First-principles data

Sc4Pd2CuZn [R-3m]; r²SCAN; formation energy -0.62 eV per atom
BiGaO4 [Cmmm]; r²SCAN; small-sphere absorption in water over the 400–700 nm range 6.0 μm²/μm³; small-sphere absorption in water over the 700–1350 nm range 2.3 μm²/μm³